DFT results

[evGW@r2SCAN] monoclinic Ga3 Sb1 Se6 in P21/m, monoclinic: calculated smallest direct gap = 1.818 eV
[mBEEF] cubic Bi1 Ti1 in P213, cubic, keeping the ZrBi lattice: density of states within about 0.2 eV of the Fermi level = 0.706 states/eV per atom
[MS-B86bl] tetragonal Mn1 Ru5 Si4 in P4/mmm, tetragonal (remark: not the ground state): volume = 12.6 Å³/atom
[PBEsol] tetragonal N1 Ni1 Pt1 Ru2 in P4/mmm, tetragonal, at a pressure of 10 GPa: bulk modulus = 344 GPa